| Crystal | Space group | Case | Method | Remark | Result |
|---|---|---|---|---|---|
| tungsten tantalum selenide WTa2Se6 | P-6m2, hexagonal | - | rev-vdW-DF2 | - | formation energy from the elements -0.7 eV/atom |
| copper(II) carbodiimide (CuCN2) | P6_3/mmc, hexagonal | - | DFT (PBEsol) | - | lowest Γ-point phonon frequency excluding acoustic modes (imaginary reported as negative) 63.74 cm-1 |
| hafnium titanium phosphide HfTi2P4 | Immm, orthorhombic | - | DFT (PBEsol) | - | density of states within about 0.2 eV of the Fermi energy 0.458 states/eV per atom |
| intermetallic MgIrRhAl | F-43m, cubic | (001) plane strained biaxially by +3%, remaining dimensions unchanged | DFT (PBEsol) | - | calculated bandgap 0.0 eV |
| Mo4Ru2NiAl9 | P4mm | - | r2SCAN meta-GGA | - | volume per atom 14 Å^3/atom |
| PtS | P42/mmc | +1.5% biaxial strain in the (001) plane, other dimensions held | DFT (PBEsol) | doubtful | directionally averaged hole effective mass (harmonic mean) 0.385 m_0 |
| TiCoNiAl | P4222 | - | DFT (PBEsol) | - | formation energy from the elements -0.5 eV/atom |
| InGa2BP4 | R3m, rhombohedral | - | DFT (PBEsol) | - | volume per atom 19 Å^3/atom |
| ordered MgSe0.5S0.5 | P-4m2, tetragonal | uniaxial strain ε = -2% along [100] | GLLB-SC | - | calculated minimum direct band gap 5.255 eV |
| intermetallic GdPdBi | P4/nmm, tetragonal | - | SCAN+rVV10 | doubtful: it includes the strain energy of another functional's geometry | relative energy E_rel (reference: F-43m ordering) 544.9 meV atom⁻¹ |
| MgMnCoPt | P-42m | - | r2SCAN+rVV10 | - | density of states within about 0.4 eV of the Fermi energy 0.624 states/eV per atom; spin polarization around the Fermi energy -37.50 %; largest local magnetic moment (spin contribution) 3.731 μB |
| K2Mg2SbBi | P4mm, tetragonal | - | DFT (PBEsol) | - | effective mass of electrons 0.10 m_0 |